PBEsol predicts that barium substituting for rubidium (Ba_{Rb}) in RbCN5O2 (P1, triclinic) (1-in-4 replacement) (remark: doubtful: it relaxed to a cell whose proportions differ from the given one's by over 8%) has a substitution energy of -2.12 eV.
SevenNet-0 (machine-learned potential) gives neutral interstitial magnesium (Mg_{i}) in Ba2MgAu4Ge3 (P-4m2, tetragonal) (vs. pure elements, 30 atoms/cell) a defect formation enthalpy ΔHf of 0.60 eV.
PBEsol predicts that carbon substituting for boron (C_{B}) in Rb2B2Se7 (P-1, triclinic) (1-in-8 replacement) has a substitution energy of 3.43 eV.
PET-OMat-S (machine-learned potential) gives HfIrSb (P-42m, tetragonal) an E_f of -0.68 eV atom⁻¹.